Formula & Symmetry & Functional & Result \\
\hline
intermetallic ScIr4Zn8 & I4/mmm & r²SCAN & average QTAIM atomic volume of Sc 11.9 Å^3; average QTAIM atomic volume of Ir 20.5 Å^3; average QTAIM atomic volume of Zn 13.1 Å^3 \\
clinopyroxene CaFeGe2O6 & - & r2SCAN+U & Fe 3d electron count per atom (filled states) 6.2; occupied Fe 3d band center relative to the valence band maximum -3.39 eV; Ge 4s electron count per atom (filled states) 0.5; occupied Ge 4s band center relative to the valence band maximum -9.42 eV; Ge 4p electron count per atom (filled states) 1.0; occupied Ge 4p band center relative to the valence band maximum -6.38 eV \\
CaPbI4 (calcium lead iodide) & C2/m & r2SCAN+rVV10 & nearest-neighbour bond length d(Ca–I) 3.13 Å; nearest-neighbour bond length d(Pb–I) 3.23 Å \\
YAlO3 (yttrium aluminum oxide) & R-3c & r2SCAN shifted to the HSE06 gap & optical absorption edge at 1 μm⁻¹ (direct transitions only) 7.20 eV; calculated absorption onset energy minus bandgap 0.45 eV; optical absorption edge at 10 μm⁻¹ (direct transitions only) 7.28 eV; α at 589 nm (direct transitions only) 0.00 per μm; η_max of an ideal 0.5 μm thick solar cell (direct transitions only) 0.0 % \\